Simulation summary

When O-vacancy defect near the interface of an amorphous Al2O3 film on amorphous SiO2 (6.1 Å into the amorphous SiO2 from interface 1, total charge 0, reaction: among the atoms of Si-Si + a free H atom, a step that forms Si-H) is calculated with LC-ωPBE + transition-state theory with a kT/h prefactor (remark: one path at one site in one model; a more direct path may be much lower; not checked against measurements), the log10 of the zero-point-corrected reverse rate per second (at 125 °C) is -29.9 and the log10 of the zero-point-corrected reverse rate per second (at 400 °C) is -12.2.

We ran HSE06 + transition-state theory with a kT/h prefactor on a regular O atom near the interface of Al2O3 on cation-terminated In0.5Ga0.5As(001) (0.5 Å into the amorphous Al2O3 from interface 1, the upper cation-terminated (001) face of In0.5Ga0.5As against Al2O3, total charge +1, reaction: H in a bond of the channel → H on the interface's O) (remark: one path at one site in one model; the bonds that change differ from those named; the products have a lower arrangement; not checked against measurements) and found that its log10 of the zero-point-corrected reverse rate per second (at 125 °C) is 8.7 and its log10 of the zero-point-corrected reverse rate per second (at 400 °C) is 10.7.